DFT results

LiPSe2 in Cc, neutral P vacancy, under +2.4% of biaxial strain in the (100) plane (on the ordered crystal's own axes), 32-atom cell | DFT (PBE) | average outward breathing displacement of the defect's nearest neighbours: -0.421 Å | maximum displacement of a host atom from its unrelaxed position: 1.765 Å